formula	space group	system	functional	remark	result
the reaction Al(C2H5)2(EtCp)* → Al(C2H5)2* + (EtCp)* on Al/Co-terminated CoAl(110)	-	-	rev-vdW-DF2	this method missed its lab check	activation barrier from the adsorbed reactant 0.60 eV; energy of the transition state relative to the gas-phase reactant -2.47 eV
reaction Sc(Me-amd)3* → Sc(CH3NC(CH3)NCH2)(Me-amd)2* + H* on Al/Sc-terminated Al3Sc(111)	-	Me-amd: N,N'-dimethylacetamidinate	rev-vdW-DF2	this method missed its lab check	activation barrier from the adsorbed reactant 0.92 eV; energy of the transition state relative to the gas-phase reactant -1.71 eV
gas-phase reaction Hf(CH3O)(MeCp)2(CH3) + C6H5OH → Hf(OC6H5)(MeCp)2(CH3) + CH3OH	-	second reactant: a molecular model of a phenolic hydroxyl; surface modeled: an oxidised carbon mask, or a resist	ωB97M-V//ωB97X-D3(BJ)	not checked against measurements	activation enthalpy at 298 K (from separated reactants, singlet path) -8.7 kJ/mol
N on O's site in a stack of amorphous Al2O3 between Mo(110) electrodes	-	1.1 Å from the electrode's outer plane at interface 1, at a site bonded to 1 Al + 3 Mo, 8.9×10¹³ per cm²	LAK	one site in one model; unstable Bader basins	number of Bader electrons that the electrode gains from the defect -0.30; Bader charge of the N atom -1.64 e
amorphous phase of InGaZnO$_{4}$ (270 K/ps quench)	-	interstitial H (charge 0; as H on metal; nearest metals Zn at 1.8 Å, Ga at 2.3 Å, Zn at 2.4 Å, Ga at 2.5 Å and Ga at 3.3 Å)	r²SCAN	not checked against measurements; a learned potential made the glass; the structure isn't a minimum in HSE06; this form is never the stable one in HSE06	standard deviation of the whole ESR pattern from In, Ga and H hyperfine splittings 18.6 mT; standard deviation of the whole ESR pattern from In, Ga and H hyperfine splittings (without the nucleus that adds most) 4.7 mT; participation ratio of the spin (as a share of a cell of about 170 atoms) 0.033
a-HfO$_{2}$ with an OH site density of 6.7 sites/nm²	-	reaction Hf(NMe2)4 → HfC8H24N4(H)* (in which the surface's O-H bond parts, with what it took from the surface in brackets; Hf(NMe2)4 = tetrakis(dimethylamido)hafnium) at a full inhibitor layer of pyrrole (bound by pyrrole + OH* → C4H4N* + H2O; 3.3 per nm²), surface cell area 1.19 nm², p = 10 Pa	transition-state theory on rev-vdW-DF2//r2SCAN+rVV10	not checked against measurements; from a constrained structure, not a true saddle; one patch of a glass that a learned potential made; the product can fall back, so it assumes a further step that takes 1 s; the top may be a constrained point on the way into the layer; with estimated vibrations	log10 of the net rate per site in s⁻¹, ignoring competing reactions (150 °C) -5.0; log10 of the net rate per site in s⁻¹, ignoring competing reactions (250 °C) -7.9; log10 of the net rate per site in s⁻¹, ignoring competing reactions (350 °C) -10.0
gaseous Ru(OAc)⁻	-	quintet, anion of: (acetato)ruthenium	PBE0-D3(BJ)//ωB97X-D3(BJ)	the triplet is spin-contaminated, so the true gap may differ much	electronic energy of the triplet relative to the quintet 0.38 eV
gas-phase dissociative electron attachment e⁻ + CH2(SiMe3)2 → (CH3)3SiCHSi(CH3)3 + H⁻	-	parent molecule: bis(trimethylsilyl)methane	B2GP-PLYP-D3(BJ)//ωB97X-D3(BJ)	not checked against measurements	thermochemical threshold energy at 0 K 3.59 eV
the aqueous oxidation of the Si-Si bond of SiH(SiH3)2-SiH3 (a cluster model of silicon) by H2O2 with HF	-	3 further explicit waters, etchant at 1 mol/L, its parts already together, multistep oxidation	r2SCAN-D4/SMD//B3LYP-D4	this method missed its lab check	Gibbs energy barrier at 25 °C (largest rise from the reactants or any minimum reached first) 93.9 kJ/mol; log10 of the Eyring rate per bond in s⁻¹ (25 °C, 1 mol/L of preassociated etchant) -3.7
diamond cubic Si	#227	Re$_{Si}$ center, spin magnetic moments of 1 and 0 μB in charge states 0 and -1, respectively	r²SCAN	such values missed their lab check	relaxation energy (charge 0, from the geometry of charge -1) 0.04 eV; Huang Rhys factor (charge 0, from the geometry of charge -1) 1.3; effective phonon energy (charge 0, along the 0/-1 configuration coordinate) 35 meV; relaxation energy (charge -1, from the geometry of charge 0) 0.05 eV; Huang Rhys factor (charge -1, from the geometry of charge 0) 1.3; effective phonon energy (charge -1, along the 0/-1 configuration coordinate) 36 meV
Al$_{2}$O$_{3}$ (amorphous, 7.2 surface OH per nm²)	-	Mo atom (bonded to 4 N) of intact adsorbed Mo(NMe2)4, at a coverage of 0.90/nm²	PBEsol ΔSCF on r2SCAN+rVV10 geometries	not checked against measurements; one small patch, and a learned potential made the glass; the surface is metastable, as it has a lower form; at best metastable, as a reacted form is lower; less sure for a transition metal in a compound	core-level Mo 3d5/2 binding-energy shift (relative to Mo bonded to 4 N in gaseous Mo(NMe2)4) 0.80 eV
O4 Si1 Zr1	#141	H$_{i}$ center, charge -1, atom: O with 1 Si at 1.71 Å and 2 Zr at 2.14 to 2.26 Å, 3.3 Å from the defect	r2SCAN ΔSCF	such values missed their lab check	core-level O 1s binding-energy shift (relative to the perfect crystal) -0.91 eV; initial-state part of the O 1s shift (relative to the perfect crystal) -0.68 eV; final-state (screening) part of the O 1s shift (relative to the perfect crystal) -0.23 eV